DFT results

In-P bond breaking by H2O, with assistance from NH3, in the water-solvated In(OH)2(H2O)-PH2 cluster model of InP, 3 further explicit waters, etchant at 1 mol/L, hydrolysis | LC-ωPBE-D3(BJ)/SMD//B3LYP-D4 (remark: this method missed its lab check; the metal has fewer neighbors than in many solids, so may react far more easily than its film; the metal may hold too few waters; ωB97M-V's barriers on metals are below measured ones) | effective activation Gibbs energy at 25 °C (maximum rise above the lowest preceding minimum, reactants and off-path minima included) 96.3 kJ/mol | log10 of the Eyring rate constant per bond (s⁻¹) at 25 °C and 1 M etchant -4.1
ScAl7N8 (space group Cm), C replacing Al, an ordered alloy, on the 2a site with 4 N neighbours at a mean 1.91 Å, with the pure elements as reservoirs | DFT-HSE06 (remark: not checked against measurements) | formation energy (EF = Eg/2) 6.50 eV | defect charge state q (EF at midgap) 1 e | energy of formation for net charge +1 with the electron chemical potential at the VBM 3.81 eV | energy of formation for net charge -1 with the electron chemical potential at the VBM 10.57 eV | energy of formation for net charge -2 with the electron chemical potential at the VBM 15.58 eV | energy of formation for net charge -3 with the electron chemical potential at the VBM 20.77 eV
tetragonal zirconium oxide, Si replacing O, with the pure elements as reservoirs | DFT-HSE06 (remark: an unsure finite-size correction; not checked against measurements) | formation energy (EF = Eg/2) 0.05 eV | defect charge state q (EF at midgap) 6 e | energy of formation for net charge +6 with the electron chemical potential at the VBM -17.16 eV
AlMe3 adsorbed on bare Ti(0001), coverage 0.84 per nm², intact | r2SCAN+rVV10 (remark: the slab's magnetism is unchecked; the slab's magnetism is probably much exaggerated; at best metastable, as a reacted form is lower in r2SCAN+rVV10) | surface deformation energy 0.32 eV | adsorbate contribution to the deformation energy 3.29 eV | interaction energy of adsorbate and substrate frozen in their adsorbed geometries -5.98 eV | dispersion component of the adsorption energy from the nonlocal correlation functional -0.51 eV
NiAl(110) surface carrying 4.3 adsorbed nitrogen atoms per nm², with no adsorbates beforehand, reaction NH3(g) → N(surface) + 3/2 H2(g), 0.92 nm² cell | r2SCAN+rVV10 (remark: this method missed its lab check; a rebuilt layer, which a real surface needn't reach) | average reaction energy from zero to this coverage 0.67 eV
β-Si3N4 (space group P63/m), C on Si's site next to a vacancy of N, charge 0, spin 1/2, on the N site with 3 Si at a mean 1.73 Å, about Cs symmetry, nucleus: N with 1 C at 1.45 Å and 2 Si at 1.76 Å, 1.45 Å from the atom with the most spin | DFT-HSE06 (remark: the sign means little, as η is near 1) | ¹⁴N quadrupole coupling constant e²qQ/h -3.21 MHz | EFG asymmetry parameter η 0.92
adsorbate-free Pd(111), reaction SiMe3(NMe2) → SiMe3* + NMe2* (dissociative adsorption), 1.05 nm² cell | r2SCAN+rVV10 (remark: not checked against measurements; r2SCAN+rVV10's magnetism here may be an artefact) | reactant adsorption energy (negative if bound) -1.51 eV | energy of the product relative to the separated reactants -0.94 eV | energy of the product at the best site found, relative to the separated reactants -1.40 eV
bixbyite In2O3(001) capped with amorphous Al2O3, O atom (bonded to 2 Al at 1.77 to 1.90 Å and 1 In at 2.11 Å; 1.6 Å from the defect's centre; 0.7 Å into the amorphous Al2O3 from the interface) at an O vacancy (charge +2; 1.2 Å into the amorphous Al2O3 from the interface) in a stack | HSE06 ΔSCF (remark: atoms' shifts narrowly missed their lab check; one small model of the interface) | O 1s binding energy shift with respect to the same atom without the defect 1.33 eV
amorphous Al2O3 with 7.2 F atoms/nm², C atom (bonded to 3 H and Si; one of 3 alike) of intact adsorbed SiMe3(NMe2), coverage 0.90 per nm² | HSE06 ΔSCF on r2SCAN+rVV10 geometries (remark: not checked against measurements; one small patch, and a learned potential made the glass; the surface is metastable, as it has a lower form; a bond of the surface opens) | C 1s CLS (reference: C bonded to 3 H and 1 Si in gaseous TMSDMA) 1.00 eV
amorphous InGaZnO4 with 6.9 OH per nm², C atom (in C2H5Zn; bonded to 2 H, C and Zn) of the adsorbed product of the step O-H* + ZnEt2 → O-ZnEt* + C2H6, coverage 0.86 per nm² | r2SCAN ΔSCF on r2SCAN+rVV10 geometries (remark: not checked against measurements; one small patch, and a learned potential made the glass; the surface is metastable, as it has a lower form; the product may have lower forms) | core-level C 1s binding-energy shift (relative to C bonded to 2 H, C and Zn in gaseous ZnEt2) -0.80 eV | initial-state part of the C 1s shift (relative to C bonded to 2 H, C and Zn in gaseous ZnEt2) 0.13 eV | final-state (screening) part of the C 1s shift (relative to C bonded to 2 H, C and Zn in gaseous ZnEt2) -0.93 eV
hydroxylated α-cristobalite SiO2(101) with 4.9 single silanols per nm², reaction O-HfI3* + NH3 → O-HfI2(NH2)* + HI (co-reactant's ligand exchange; following O-H* + HfI4 → O-HfI3* + HI; the grafted Hf is bonded to one O and one OH of the surface), 1.63 nm² cell | transition-state theory on HSE06-D3(BJ)//r2SCAN+rVV10 (remark: r2SCAN+rVV10 missed its lab check on barriers; a lower path may exist; the products lie above the transition state) | lg(r/s⁻¹) per free surface site, gas → TS, 1 Torr, 300 °C -2.6 | lg(r/s⁻¹) per free surface site, gas → TS, 1 Torr, 400 °C -2.0 | log10 of the rate coefficient in s⁻¹ for crossing the barrier out of the adsorbed state at 100 °C -8.7 | log10 of the rate coefficient in s⁻¹ for crossing the barrier out of the adsorbed state at 200 °C -4.2 | log10 of the rate coefficient in s⁻¹ for crossing the barrier out of the adsorbed state at 300 °C -1.2 | log10 of the rate coefficient in s⁻¹ for crossing the barrier out of the adsorbed state at 400 °C 0.8
gas-phase ion-pair formation e⁻ + MoCl4(OMe) → MoCl3(OMe)⁺ + Cl⁻ + e⁻ | ωB97M-V//ωB97X-D3(BJ) (remark: not checked against measurements) | reaction threshold energy from thermochemistry at 0 K 6.85 eV
gas-phase reaction SiCl3(CH2CH2CH3) + Si(NH2)4 → SiCl2(NH2)(CH2CH2CH3) + SiCl(NH2)3, second reactant: a molecular model of an amino group; surface modeled: silicon nitride | ωB97X-D3(BJ) | activation entropy ΔS‡ at 298 K and 1 bar for the singlet pathway from isolated reactants -188.6 J/(mol K) | ZPE contribution to ΔH‡ relative to the separated reactants on the singlet surface 9.9 kJ/mol
Cl-covered Si(001)-2×1, with one C atom just under the site, reaction GeH4(g) + Cl* → H* + GeH3Cl(g) (exchange with a surface group; the two bonds swap partners) at a surface Si atom, 2.36 nm² cell | r2SCAN+rVV10 | d(H–Si) at the TS (bond formed) 1.58 angstrom | d(Ge–Cl) at the TS (bond formed) 2.57 angstrom | d(H–Ge) at the TS (bond cleaved) 1.89 angstrom | d(Si–Cl) at the TS (bond cleaved) 2.44 angstrom | lower bound on the imaginary vibrational wavenumber of the transition state 262 cm⁻¹
dissociative ionization of gaseous ZrOBr into ZrO + Br⁺ + 2 e⁻ by electron impact | ωB97M-V//ωB97X-D3(BJ) (remark: not checked against measurements; a ground state's spin is unsure; spin-contaminated) | reaction threshold energy from thermochemistry at 0 K 15.80 eV
interstitial H near SiO2 on Si-strained Si0.75Ge0.25(110), 0.6 Å into the Si0.75Ge0.25 from interface 2, bonded to 2 Si at charge +1, bonded to 1 Si at charge -1 | DFT-HSE06 (remark: one site in one model; a metastable level; this method missed its lab check) | defect level (0/-1) above EV of a-SiO2 4.17 eV | EC − Et (0/-1, a-SiO2) 3.31 eV